Computed values

Compound, Symmetry, System, Theory, Remark, net magnetization [Bohr magnetons per atom]
FeGe₂NiO₆, No. 148, -, DFT (LDA), not the ground state, 0.42
CrWFe2Ga4Ge4, I-42m, -, DFT (PBE), -, 0.42
BaCrO3, Pm-3m, on the lattice of BaMoO3, MS2, -, 0.40
rock-salt iron monoxide, -, -, DFT (LDA), -, 1.86
Co₅IrW₂, No. 38, -, DFT (r2SCAN), -, 0.39
FeN, Fm-3m, -, DFT (PBEsol), not the ground state; doubtful, 1.09
BaMnO₆SnW, No. 216, -, DFT (PBEsol), -, 0.46
CoFeO₈Sb₂, No. 44, -, DFT (r2SCAN), -, 0.08
CCr₄N₃, No. 221, -, SCAN, not the ground state, 1.33
ordered CoGe₀.₅Si₀.₅, No. 123, -, WC, -, 0.23
O₆RuSr₂Ti, No. 123, +3.6% biaxial strain in the (100) plane, DFT (r2SCAN), -, 0.20
Mn₂Si₂Sm, No. 139, -2% biaxial strain in the (001) plane, DFT (LDA), -, 1.69
Ni4MnCu3, I4/mmm, +1.5% biaxial strain in the (001) plane, DFT (LDA), -, 0.56
RuMnO4, Pmmm, -2% biaxial strain in the (001) plane, DFT (PBEsol), -, 0.01
C₂Co₁₃Y₃, No. 191, -, DFT (PBE), -, 0.70
Fe5Pd4Pt, P4/mmm, -, DFT (r2SCAN), -, 1.73